Simulation summary

underdense amorphous InGaZnO4 of density 5.24 g/cm³, Zn atom (bonded to 4 O; 2.47 Å from the defect) at interstitial H (charge +1; as a hydroxyl; nearest metals Zn at 2.5 Å, Zn at 2.6 Å, Zn at 2.6 Å, In at 2.7 Å and In at 3.2 Å) by HSE06 on r²SCAN geometries (remark: such values missed their lab check; a learned potential made the glass; includes a lasting rearrangement of the glass) => zinc-67 quadrupolar coupling C_Q 18.7 MHz
gaseous MoO(NH2)⁺, triplet, cation of: amidooxomolybdenum by ωB97X-D3(BJ) => zero-point energy 0.761 eV, ω_min (harmonic) 208 cm⁻¹, largest harmonic wavenumber 3605 cm⁻¹
wurtzite AlN [P63mc], O on N's site next to interstitial H, charge +1, spin 1/2, about Cs symmetry, nucleus: N with 4 Al at 1.89 to 1.92 Å and 1 H at 2.14 Å, 2.14 Å from the atom with the most spin by HSE06 (remark: this charge is never the stable one) => a_iso(¹⁴N) 8.74 MHz, ¹⁴N dipolar HFCC A_dip (A∥ = A_iso + 2A_dip) 2.94 MHz, ¹⁴N NQCC 0.21 MHz, η 0.10, Voronoi atomic spin population ρ 0.051 electrons, net s-electron spin within the atom's projector augmented-wave sphere 0.004 electrons
Ge at the Σ9 symmetric tilt grain boundary with [1-10] tilt axis and (221) habit plane in fcc Cu, most compressed Cu substitutional site, solute coverage 1/0.77 nm⁻² by r²SCAN (remark: this method missed its lab check) => E_seg relative to a substitutional site in bulk Cu (negative if bound) 0.10 eV
orthorhombic Ta3N5, Si-on-N substitution, site 8f (4 × Ta, mean bond length 2.12 Å) by r²SCAN (remark: a lower state may be missing) => number of unpaired spins in charge state +7 0.0, number of unpaired spins in charge state +5 0.0, number of unpaired spins in charge state +3 0.0, number of unpaired spins in charge state +2 1
a shorted capacitor of wurtzite GaN (0001) between N-ended HfN(111) electrodes, 8 cation planes thick, rock-salt HfN strained to fit the film, abrupt single-domain model by LDA on r²SCAN+rVV10 geometries (remark: not checked against measurements; an electrode reconstructed; sensitive to the k-mesh; a band edge is near the Fermi level in r2SCAN+rVV10, so carriers may spill into the film) => out-of-plane electric field Ez inside the film (negative if antiparallel to P) 1.8 MV/cm
beta-Si3N4 [P6_3/m], Ti in an interstitial position, overall spin moment 1 μB when the defect charge is -1, 0 μB when it is -2 by HSE06 (remark: one charge is never the lowest (negative U); a lower electronic state was found; such barriers missed their lab check, and real ones can be far lower) => ΔEb for electron capture, q = -1 (classical, from potential energy curves along the configuration coordinate) 0.00 eV, Marcus barrier for electron capture in charge state -1 0.00 eV
alpha-cristobalite SiO2 (101) surface, single silanol coverage 4.9 /nm², reaction O-AlEt2* + NH3 → O-AlEt(NH2)* + C2H6 (co-reactant's ligand exchange; following O-H* + AlEt3 → O-AlEt2* + C2H6; the grafted Al is bonded to one O and one OH of the surface), A = 1.63 nm² per surface cell by HSE06-D3(BJ)//r²SCAN+rVV10 (remark: r2SCAN+rVV10 missed its lab check on barriers) => Ea from the adsorbed state 0.87 eV, energy of the transition state above the separated reactants -0.22 eV, reverse barrier height with respect to the products in their adsorbed state 0.64 eV